* Ga4TeSe3 in #156: vdW-DF-cx net magnetization 0.00 μB/atom
* Cs2HfI4Br2 in Imm2: r²SCAN+rVV10 compression modulus 14 GPa
* Ca2ZnAl2GeSi2 in #156: DFT-r2SCAN compression modulus 63 GPa
* (1-14) Ta5W4C10 surface in #2: DFT-r2SCAN workfunction 4.01 eV
* Rb2Cu3O4 in #139: r²SCAN+U+rVV10 (remark: the magnetic order is undecided) max. atomic moment 0.64 μB, net magnetization 0.04 T, abs((N_↑ − N_↓)/(N_↑ + N_↓)) at EF 85 %, energetic preference for ferromagnetism over the lowest-lying alternative ordering -68 meV per magnetic atom
* Cr3ZnN in #115: DFT-r2SCAN volumetric mass density 6.24 g/cc, energy above the lowest-energy combination of other phases 73 meV atom⁻¹, energy of cohesion 3.65 eV/atom, D(EF) 0.29 per eV per atom
* (11-22) Nb10Ge7 surface in #162: DFT-r2SCAN surface formation energy 1.91 J/m²
* GaAl2Sb3 in #9: DFT-HSE06 calculated bandgap 1.58 eV
* CaMo3Se4 in #2, neutral V_Se defect, Se-rich regime: DFT-r2SCAN defect formation energy 3.37 eV
* BeB2 in #191: r²SCAN+rVV10 atomic volume 7.1 Å³ per atom
* (113) Ta2Co2AlGe surface in #115: DFT-r2SCAN surface formation energy 2.42 J/m²
* Sb2SeS2 in Pnma: r²SCAN+rVV10 compression modulus 29 GPa
* MgBe2S3 in #36: DFT-HSE06 atomic volume 16.7 Å³ per atom
* (111) Cu2ThTi2O7 surface in #94: DFT-r2SCAN surface formation energy 1.07 J/m²
* HgZnIn2Ga2Sn2As2P6 in #1: r²SCAN+rVV10 volumetric mass density 5.26 g/cc, energy above the lowest-energy combination of other phases 27 meV atom⁻¹, energy of cohesion 3.27 eV/atom
* Ca2BiAt in P63/mmc: r²SCAN+rVV10 E_f -1.26 eV/atom
* CdIr2S4 in #227, H_i defect: r²SCAN, against HSE06's band edges donor ionization energy ΔED from the conduction band edge 0.96 eV, acceptor level above the VBM 1.31 eV, depth ΔE of the deepest defect level from the closer of Ec and Ev 0.96 eV
* Y7Ir6 in #123: DFT-r2SCAN calculated bandgap 0.00 eV
* Cu2BeSiTe4 in #82: DFT-HSE06 atomic volume 25.2 Å³ per atom
* Ba9Zr8TeO27 in #8: the study of doping limits (r²SCAN, against HSE06's band edges) n-type doping limit below the conduction band minimum 1.49 eV
* Ti8As2S9 in #12: DFT-r2SCAN (remark: the magnetic order is undecided) net magnetization 0.00 μB/atom
* (001) K15Ga7Al8O27(NH)(OH)F3 surface in #1: DFT-r2SCAN (remark: perhaps lowered by a distortion) surface formation energy 1.08 J/m²
* (103) Sc2WAl3 surface in #123: DFT-r2SCAN surface formation energy 1.55 J/m²
* CsNaC14Bi6 in P6: r²SCAN+rVV10 compression modulus 58 GPa